First-principles data

Crystal & Case & Theory & Remark & Result \\
\hline
InGaZnO$_4$ (amorphous) & hydroxyl's O at interstitial H (charge +1) & LAK ΔSCF on r2SCAN geometries & a learned potential made the glass; without the cell's charged background, about 0.2 eV higher per unit of positive charge; some sites aren't minima in HSE06; some sites include a lasting rearrangement of the glass & mean O 1s core-level binding-energy shift over 61 sites (relative to the O mean in the defect-free film) 1.56 eV; O 1s core-level binding energy shift relative to the O average in the defect-free film (minimum over 61 sites) 0.70 eV; highest of 61 site-resolved oxygen 1s binding-energy shifts, with the oxygen mean in the defect-free film taken as zero 2.47 eV; O 1s core-level shift (CLS) from the mean O 1s binding energy of the defect-free film, averaged over the 4 sites with 1 Ga and 1 Zn nearest neighbours 1.56 eV; O 1s core-level shift (CLS) from the mean O 1s binding energy of the defect-free film, averaged over the 7 sites with 1 Ga and 2 Zn nearest neighbours 1.64 eV; O 1s core-level shift (CLS) from the mean O 1s binding energy of the defect-free film, averaged over the 6 sites with 2 In and 1 Ga nearest neighbours 1.87 eV \\
dried non-crystalline SiO$_2$ with strained, surface-exposed Si and free OH at an areal density of 1.4 nm⁻² & Si atom (in C4H13N2Si; bonded to H and 2 N, and to O of the surface) of reacted SiH(NMe2)3 (split into C4H13N2Si (on O) and C2H6N (on Si)), adsorbate coverage of 0.69 per nm² & r2SCAN ΔSCF on r2SCAN+rVV10 geometries & its lab check passed, but had no case like this; one small patch, and a learned potential made the glass; the surface is metastable, as it has a lower form; other products may be lower & Si 2p3/2 core-electron binding energy (CEBE) from the adsorbate-free substrate's vacuum level on a scale anchored to one measured line 107.13 eV; XPS chemical shift of Si 2p3/2 from the substrate component -1.68 eV; Si 2p3/2 BE shift from the substrate line (initial-state part only) -1.44 eV; final-state relaxation term in BE(Si 2p3/2) − BE(substrate Si 2p3/2) -0.24 eV \\
CO$_2$* dissociation to CO* + O* at the (321) surface of molybdenum & - & harmonic transition-state theory on optB88-vdW//rev-vdW-DF2 & the same calculation in rev-vdW-DF2 missed its lab check on barriers & 200 °C forward rate constant, log10(k/s⁻¹) 8.9; 300 °C forward rate constant, log10(k/s⁻¹) 9.6; 400 °C forward rate constant, log10(k/s⁻¹) 10.1; log10 of the site-normalized backward rate constant in s⁻¹ at unit coverages, 300 °C -1.9; log₁₀ of the surface reaction probability per collision from the gas phase at 300 °C 0.0 \\
the reaction Ru(cymene)* + O* → Ru* + cyclo[C(CH(CH3)2)CHCHC(CH3)(O)CHCH]* on Ru(10-15) & cymene: p-cymene & r2SCAN+rVV10//rev-vdW-DF2 & the same calculation in rev-vdW-DF2 missed its lab check; only an estimate, as no saddle converged & transition-state energy relative to the separately adsorbed reactants 3.23 eV \\
self-trapped holes (peroxide, charge state +2) in amorphous Ga-Zn-O (Ga:Zn = 1:5) & - & HSE06 & a learned potential made the glass; not checked against measurements, and a related check on crystals missed & standard deviation of the (+2/0) charge transition level across sites at the top of the valence band 0.13 eV; VBM-referenced (+2/0) transition level standard deviation over sites at the upper edge of the valence band 0.12 eV \\
a free-standing (001) film of 2 cation layers cut from monoclinic (P21/c) HfO2 & in-plane lattice relaxed, with areas as cut, bare & r2SCAN+rVV10 & this method missed its lab check; the film left that phase as it relaxed, and what it became depends on the search & Δd_1,2/d$_{bulk}$ (cation layers counted from the surface, average of both surfaces) -7.8 % \\
hydrogen-terminated Si(001) 2×1 surface & band of the Ge-H stretch of GeH bonded to two Si (one mode per cell) at the reacting site after the step H* + H* → H2(g) (with both atoms from the first of two neighbouring top atoms that aren't dimerised (SiH-H and GeH-H); each site atom also has an outer H), slab model with a cell area of 2.4 nm² & rev-vdW-DF2 & the product may have lower forms & average length of the stretching bonds 1.557 Å \\
NH$_2$ adsorbed on the clean Si-Co-Si-terminated CoSi$_2$(111) surface & adsorbed without dissociation, 0.91/nm² & r2SCAN+rVV10 & - & net QTAIM charge of the adsorbate -0.65 e; adsorbate-induced work-function shift, Δφ -0.59 eV; adsorbate magnetic moment, Hirshfeld spin analysis, magnitude 0.00 Bohr magnetons \\
unsupported 6-cation-layer Hf$_{0.5}$Zr$_{0.5}$O$_2$ (100) slab cleaved from the antipolar Pbca phase & 2 O replaced (2 F for each) per 27 Å² surface cell per side, layer-by-layer Hf/Zr ordering, indices of the 10.0 × 5.2 × 5.1 Å bulk cell & r2SCAN+rVV10 & not checked against measurements & bond length averaged over cation layer 1 as counted from each of the two surfaces 2.105 Å; bond length averaged over cation layer 2 as counted from each of the two surfaces 2.138 Å; bond length averaged over cation layer 3 as counted from each of the two surfaces 2.139 Å \\
4H-SiC & Ni incorporated on the Si sublattice (NiSi), 4H polytype, charge -1, spin 3/2, on the hexagonal site of Si, about C3v symmetry, nucleus: C with 3 Si at 1.85 Å and 1 Ni at 1.98 Å, 1.98 Å from the atom with the most spin, mean of 3 alike & PBEsol on HSE06 geometries & - & isotropic ¹³C hyperfine coupling constant 11.5 MHz; b(¹³C) (where A∥ = a + 2b) 6.14 MHz; integrated spin magnetization in the atom's Voronoi volume 0.240 electrons \\
amorphous multicomponent oxide with In, Ga and Zn cations in a mole ratio of 1:3:6 & H atom (neighbours Ga at 1.77 Å (which has 3 O), Zn at 1.86 Å (3 O), Zn at 2.02 Å (3 O); nearest O at 2.70 and 2.73 Å) at an O vacancy holding one H (charge 0; as H on metal; the missing O was bonded to 1 Ga and 3 Zn; nearest metals Ga at 1.8 Å, Zn at 1.9 Å, Zn at 2.2 Å, Zn at 2.7 Å and Zn at 3.3 Å) & r²SCAN & a learned potential made the glass; this form is never the stable one in HSE06 & site-projected s spin magnetisation (PAW sphere) 0.001 electrons \\
polar orthorhombic (Pca21) Hf0.5Zr0.5O2 with Ba on 3.12% of the cation sites and compensating vacancies on 1.56% of the O sites & stress-free, one quasi-random Zr16Hf15BaO63 cell, single domain, axis 1 the long one and 3 along the polarization as counted from fluorite & PBEsol & not checked against measurements & d33 piezoelectric coefficient -2.3 pm/V; d31 piezoelectric coefficient -2.3 pm/V; d32 piezoelectric coefficient -3.3 pm/V; d15 piezoelectric coefficient -3.1 pm/V; d24 piezoelectric coefficient 7.7 pm/V; thin-film piezoelectric coefficient d33,f along c, substrate-clamped -4.08 pm/V \\